Crystal & Symmetry & Case & Theory & Remark & Result \\
\hline
monoclinic BiTi$_2$Sb & P2$_1$ & - & r2SCAN meta-GGA & - & near-Fermi-level density of states (DOS, window half-width ≈ 0.4 eV) 0.605 states/eV per atom; E$_{mix}$ (ref. TiBi and TiSb, both P213) 7.210 meV/atom \\
orthorhombic Ti$_{15}$TaN$_8$ & Imm2 & - & DFT (PBEsol) & - & near-Fermi-level density of states (DOS, window half-width ≈ 0.4 eV) 0.490 states/eV per atom \\
RhPd3Ge4 & Pm & - & OFR2 & - & near-Fermi-level density of states (DOS, window half-width ≈ 0.4 eV) 0.289 states/eV per atom \\
AgCu3In & P-1 & - & SG4 & - & near-Fermi-level density of states (DOS, window half-width ≈ 0.4 eV) 0.304 states/eV per atom \\
NiAs-type scandium monotelluride & - & - & DFT-LDA & - & near-Fermi-level density of states (DOS, window half-width ≈ 0.4 eV) 0.763 states/eV per atom \\
orthorhombic PbSnRh & Ima2 & - & DFT-LDA & - & near-Fermi-level density of states (DOS, window half-width ≈ 0.4 eV) 0.495 states/eV per atom \\
orthorhombic Al$_2$Pd & Pnma & Cd dopant on an Al site (10-fold site), 1-in-16 replacement & rev-vdW-DF2 & - & near-Fermi-level density of states (DOS, window half-width ≈ 0.4 eV) 0.184 states/eV per atom \\
orthorhombic AlGaSb$_2$ & C222 & Se dopant on a Sb site, 1-in-16 replacement & DFT-LDA & doubtful: the cells may differ in a second way, such as a distortion that only some of them made, so their differences needn't come from the stated change & near-Fermi-level density of states (DOS, window half-width ≈ 0.4 eV) 0.384 states/eV per atom \\
tetragonal Ag$_5$Zr & P4/mmm & Mg dopant on an Ag site (site 3 of 3), 1-in-20 replacement & r²SCAN+rVV10 & - & near-Fermi-level density of states (DOS, window half-width ≈ 0.4 eV) 0.482 states/eV per atom \\
orthorhombic In$_4$NAs$_3$ & Amm2 & neutral missing As atom (site 2 of 2), 32-atom supercell & DFT-LDA & - & near-Fermi-level density of states (DOS, window half-width ≈ 0.4 eV) 0.141 states/eV per atom \\
monoclinic Pd$_2$Ca$_5$ & C2/c & - & HSE06 hybrid DFT & - & near-Fermi-level density of states (DOS, window half-width ≈ 0.4 eV) 0.486 states/eV per atom \\
orthorhombic Y$_2$La$_4$Sb$_3$P & Amm2 & - & r2SCAN meta-GGA & - & near-Fermi-level density of states (DOS, window half-width ≈ 0.4 eV) 0.774 states/eV per atom; E$_{mix}$ (ref. La$_2$YSb$_2$ and La$_2$YP$_2$, both P4/mbm) 19.44 meV/atom \\
tetragonal CuPt$_5$P & P4/mmm & - & DFT (PBEsol) & - & near-Fermi-level density of states (DOS, window half-width ≈ 0.4 eV) 0.749 states/eV per atom \\
hexagonal Ca$_2$Sr$_3$Sb$_3$ & P6$_3$/mcm & - & r2SCAN meta-GGA & - & near-Fermi-level density of states (DOS, window half-width ≈ 0.4 eV) 0.285 states/eV per atom \\
cubic InPd$_3$ & Pm$\bar{3}$m & Fe dopant on an In site, 1-in-8 replacement & HSE06 hybrid DFT & - & near-Fermi-level density of states (DOS, window half-width ≈ 0.4 eV) 0.531 states/eV per atom; DOS spin polarization near E$_F$ -8.54 %; net μ$_{spin}$ per cell 4.284 μB; largest local magnetic moment (spin contribution) 3.885 μB \\
rhombohedral InPd$_5$ & R32 & neutral missing In atom, 24-atom supercell & r²SCAN+SOC & - & near-Fermi-level density of states (DOS, window half-width ≈ 0.4 eV) 1.277 states/eV per atom \\